At the r2SCAN+rVV10 level, Ag1 Cs1 F5 (space group P4/nmm) shows a volume of 18 Å3/atom. At the DFT (r2SCAN) level, F6 Hg3 Ni2 Te2 (space group P3̄m1) shows a crystal density of 7.28 g/cc, a formation energy ΔE_cp relative to the most competing phases of -6 meV per atom and a cohesive energy of 3.10 eV per atom. At the hybrid DFT (HSE06) level, As2 Ba1 Na2 (space group I4/mmm) shows a volume of 27 Å3/atom. According to DFT (r2SCAN), B4 Co2 Fe1 Ni1 (space group Pmm2) has a volume of 8 Å3/atom. According to DFT (r2SCAN), Eu1 H8 Tc1 (space group C2/m) (species: H2) has an average energy required to remove all H₂ of 0.72 eV per molecule and a theoretical gravimetric H₂ release capacity of 3.13 %. At the DFT (PBE) level, Cu3 Mg2 Si1 (space group R3̄m) shows a bulk modulus B of 100 GPa. According to DFT (r2SCAN), Na1 Se6 Ta2 (space group C2/m) has a crystal density of 5.91 g/cc, a cohesive energy of 4.38 eV per atom and a total DOS at the Fermi energy of 0.25 per eV per atom. According to G0W0@HSE06, Cl5 O7 Ta4 (space group Pmmm) (start: HSE06) has a lowest direct HSE06+G0W0 bandgap of 2.97 eV and an E_g^dir − E_g (HSE06+G0W0) of 0.09 eV.